* tetragonal LaScSb in I4/mmm: r²SCAN+rVV10 lowest energy among non-FM spin configurations, referenced to FM 6 meV per magnetic atom
* tetragonal Ra3ScPo2S3 in P4/nmm: r²SCAN+rVV10 (remark: the magnetic order is undecided) lowest energy among non-FM spin configurations, referenced to FM -1 meV per magnetic atom
* hexagonal EuF3 in P63/mmc: r2SCAN (remark: the magnetic order is undecided) lowest energy among non-FM spin configurations, referenced to FM 1 meV per magnetic atom
* Pt2NiAl in I4/mmm: r2SCAN lowest energy among non-FM spin configurations, referenced to FM -19 meV per magnetic atom